{"compound": "e + CHClBrI → H + CClBrI+ + 2e (dissociative ionization, gas phase)", "method": "B2GP-PLYP-D3(BJ)//ωB97X-D3(BJ)", "remark": "this method's mean absolute error is over its lab check's limit", "thermochemical threshold energy at 0 K [eV]": 11.50}
{"compound": "the gas-phase ion-pair formation e⁻ + InMe2Br → InMe2⁺ + Br⁻ + e⁻", "method": "ωB97M-V//ωB97X-D3(BJ)", "remark": "not checked against measurements", "thermochemical threshold energy at 0 K [eV]": 6.35}
{"compound": "gas-phase dissociative electron attachment e⁻ + In(MeCp)Me2 → In(MeCp)Me + CH3⁻", "method": "r2SCAN-D4//ωB97X-D3(BJ)", "remark": "not checked against measurements", "thermochemical threshold energy at 0 K [eV]": 2.35}
{"compound": "gas-phase reaction e + GaCl(AsH3) → AsH3⁺ + GaCl + 2e", "method": "B2GP-PLYP-D3(BJ)//ωB97X-D3(BJ)", "remark": "not checked against measurements", "thermochemical threshold energy at 0 K [eV]": 9.81}
{"compound": "the gas-phase dissociative electron attachment e⁻ + V(OMe)4 → V(OMe)3⁻ + OCH3", "method": "ωB97M-V//ωB97X-D3(BJ)", "remark": "not checked against measurements", "thermochemical threshold energy at 0 K [eV]": 2.55}
{"compound": "Br atom elimination from CaBr2 upon gas-phase electron capture to leave the CaBr⁻ anion", "method": "B2GP-PLYP-D3(BJ)//ωB97X-D3(BJ)", "remark": "not checked against measurements", "thermochemical threshold energy at 0 K [eV]": 3.02}
{"compound": "the gas-phase dissociative ionization e⁻ + CH2CHO → CH2=C=O⁺ + H + 2 e⁻", "system": "parent molecule: vinoxy radical", "method": "ωB97M-V//ωB97X-D3(BJ)", "remark": "not checked against measurements", "thermochemical threshold energy at 0 K [eV]": 11.03}
{"compound": "gas-phase EI fragmentation pathway SiHFBr2 + e⁻ → SiHBr2 + F⁺ + 2e⁻", "method": "CCSD(T)//ωB97X-D3(BJ)", "remark": "not checked against measurements", "thermochemical threshold energy at 0 K [eV]": 23.87}
{"compound": "dipolar dissociation (DD) channel e + V(SiH3)Cl3 → Cl⁻ + [V(SiH3)Cl2]⁺ + e (gas phase, rearranged cation)", "method": "PBE0-D3(BJ)//ωB97X-D3(BJ)", "remark": "not checked against measurements", "thermochemical threshold energy at 0 K [eV]": 7.21}
{"compound": "the gas-phase dissociative ionization e⁻ + Ru(CO)2(CNMe) → Ru(CO)2⁺ + CNMe + 2 e⁻", "system": "CNMe: methyl isocyanide", "method": "PBE0-D3(BJ)//ωB97X-D3(BJ)", "remark": "not checked against measurements", "thermochemical threshold energy at 0 K [eV]": 9.41}
{"compound": "gas-phase dissociative ionization e⁻ + PH2(OMe) → PH(OMe)⁺ + H + 2 e⁻", "method": "PBE0-D3(BJ)//ωB97X-D3(BJ)", "remark": "not checked against measurements", "thermochemical threshold energy at 0 K [eV]": 11.17}
{"compound": "dissociative attachment process e + ZnHI → H⁻ + ZnI in the gas phase", "method": "B2GP-PLYP-D3(BJ)//ωB97X-D3(BJ)", "remark": "not checked against measurements", "thermochemical threshold energy at 0 K [eV]": 2.62}
{"compound": "F atom elimination from WF5(NCO) upon gas-phase electron capture to leave the WF4(NCO)⁻ anion", "method": "ωB97M-V//ωB97X-D3(BJ)", "remark": "not checked against measurements", "thermochemical threshold energy at 0 K [eV]": 2.02}
{"compound": "dissociative attachment process e + SnOBr2 → O⁻ + SnBr2 in the gas phase", "method": "ωB97M-V//ωB97X-D3(BJ)", "remark": "not checked against measurements", "thermochemical threshold energy at 0 K [eV]": 0.82}
{"compound": "e + SnCl2Br → Br + SnCl2+ + 2e (dissociative ionization, gas phase)", "method": "B2GP-PLYP-D3(BJ)//ωB97X-D3(BJ)", "remark": "not checked against measurements", "thermochemical threshold energy at 0 K [eV]": 11.25}
{"compound": "the gas-phase dissociative ionization e⁻ + CF3CH2I → CF3CH2⁺ (rearranged) + I + 2 e⁻", "system": "parent molecule: 1,1,1-trifluoro-2-iodoethane", "method": "PBE0-D3(BJ)//ωB97X-D3(BJ)", "thermochemical threshold energy at 0 K [eV]": 11.23}
{"compound": "dissociative attachment process e + RhH2F → H⁻ + RhHF in the gas phase", "method": "r2SCAN-D4//ωB97X-D3(BJ)", "remark": "not checked against measurements; a species has a lower, rearranged form", "thermochemical threshold energy at 0 K [eV]": 2.18}
{"compound": "gas-phase dissociative electron attachment e⁻ + Mo(NtBu)F2 → MoF2⁻ + NtBu", "method": "PBE0-D3(BJ)//ωB97X-D3(BJ)", "remark": "not checked against measurements; a ground state's spin is unsure", "thermochemical threshold energy at 0 K [eV]": 3.38}
{"compound": "gas-phase dissociative electron attachment e⁻ + Ph → C6H4 (SMILES c1ccccc#1) + H⁻", "system": "parent molecule: phenyl radical", "method": "B2GP-PLYP-D3(BJ)//ωB97X-D3(BJ)", "remark": "not checked against measurements", "thermochemical threshold energy at 0 K [eV]": 2.99}
{"compound": "gas-phase dissociative electron attachment e⁻ + ZnEt(OSiH3) → Zn(OSiH3) + C2H5⁻", "method": "PBE0-D3(BJ)//ωB97X-D3(BJ)", "remark": "not checked against measurements", "thermochemical threshold energy at 0 K [eV]": 3.28}
{"compound": "the gas-phase dissociative electron attachment e⁻ + HNSi → SiN + H⁻", "system": "parent molecule: iminosilylene", "method": "ωB97M-V//ωB97X-D3(BJ)", "remark": "not checked against measurements", "thermochemical threshold energy at 0 K [eV]": 4.71}
{"compound": "e + GeFCl3 → F + GeCl3+ + 2e (dissociative ionization, gas phase)", "method": "ωB97M-V//ωB97X-D3(BJ)", "remark": "not checked against measurements", "thermochemical threshold energy at 0 K [eV]": 13.55}
{"compound": "the gas-phase dissociative electron attachment e⁻ + AlHCl2 → AlCl2⁻ + H", "method": "PBE0-D3(BJ)//ωB97X-D3(BJ)", "remark": "not checked against measurements", "thermochemical threshold energy at 0 K [eV]": 1.13}
{"compound": "the gas-phase ion-pair formation e⁻ + ZnCl(OMe) → Zn(OMe)⁺ + Cl⁻ + e⁻", "method": "ωB97M-V//ωB97X-D3(BJ)", "remark": "not checked against measurements", "thermochemical threshold energy at 0 K [eV]": 9.30}